Calculated properties

Hf_Ru substitutional defect in amorphous Ru<sub>80</sub>P<sub>20</sub>, average over sites; DFT-r2SCAN (remark: a learned potential made the glass); Bader effective charge of Hf, positive for electron loss 1.67 e; volume of the Bader basin of Hf 11.9 Å³; Hf magnetic moment 0 μB; d<sub>min</sub>(Hf–X), X = any neighbouring atom 2.62 Å
GeAsSe (space group Pnna), Si interstitial; r2SCAN+rVV10; Q<sub>Bader</sub>(Si), q = -1 1.11 e; Q<sub>Bader</sub>(Si), q = -2 1.23 e
5-fold site on the ScF<sub>3</sub>(100) surface, reaction Sc(PEt3)* + PEt3(g) → Sc(PEt3)2* at a top Sc atom (originally bonded to 5 F), 1.62 nm² supercell; RPBE//r2SCAN+rVV10 (remark: not checked against measurements; a state may be metastable; includes a rearrangement of the surface); reaction energy of the ligand uptake step 2.79 eV
the reaction SiFN(CH3)2* → N(CH3)2* + SiF* on Mo/Si-terminated tetragonal MoSi2(110); harmonic transition-state theory on optB88-vdW//rev-vdW-DF2 (remark: the same calculation in rev-vdW-DF2 missed its lab check on barriers); log10 k<sub>f</sub>(200 °C) in s⁻¹ 4.6; log10 k<sub>f</sub>(300 °C) in s⁻¹ 6.2; log10 k<sub>f</sub>(400 °C) in s⁻¹ 7.3; log10 of the backward rate constant in site⁻¹ s⁻¹ at 300 °C and unit coverages 7.8
B1 lead sulfide, Rh atom occupying a Pb lattice site, atoms exchanged with reservoirs of the pure elements; DFT-HSE06 (remark: a hybrid suits this metal reservoir poorly; not checked against measurements); defect formation energy at mid-gap 1.27 eV; lowest-formation-energy charge state at midgap 1 e; formation energy E<sub>f</sub> of the defect with charge +1 for a Fermi level at the top of the valence band 0.87 eV; formation energy E<sub>f</sub> of the defect with charge 0 for a Fermi level at the top of the valence band 1.35 eV; formation energy E<sub>f</sub> of the defect with charge -2 for a Fermi level at the top of the valence band 2.83 eV
the aqueous cleavage of the Al-O bond of AlCl2(H2O)-OAl(OH)2(H2O) (a cluster model of Al2O3) by acid hydrolysis with H3O⁺, 3 further explicit waters, etchant at 1 mol/L, hydrolysis; LC-ωPBE-D3(BJ)/SMD//B3LYP-D4 (remark: this method missed its lab check; includes the metal's uptake of water; the metal may hold too few waters; forms with a further bridge, which can be much lower, were left out); Gibbs free energy of association of the separated reactants into the reactant complex at 25 °C -39.8 kJ mol⁻¹; Gibbs free energy of activation for Al–O bond cleavage at 25 °C relative to the separated reactants -8.0 kJ mol⁻¹; relative Gibbs energy of the post-reaction complex (25 °C, separated reactants as zero) -21.1 kJ mol⁻¹
a-InGaO (In:Ga = 2:1), O atom (bonded to 4 In; 2.65 Å from the defect) at interstitial H (charge -1; as H on metal; nearest metals In at 1.8 Å, In at 1.9 Å, In at 2.9 Å, In at 3.0 Å and Ga at 3.7 Å); DFT-r2SCAN (remark: not checked against measurements; a learned potential made the glass; usually not the lowest form at this charge; without the cell's charged background, about 0.2 eV higher per unit of positive charge; with the core hole its sign may differ); initial-state O 1s core-level binding energy shift relative to the O average in the defect-free film -0.23 eV; ΔE<sub>B</sub>(O 1s, initial state) with respect to the same site in the defect-free cell 0.04 eV
germanium, substitutional In next to substitutional C, at the measured lattice, charge -1, C3v symmetry, local vibrational mode: the highest of 2, 2-fold degenerate; RPBE; harmonic vibrational frequency (64-site supercell, single k-point) 532 cm⁻¹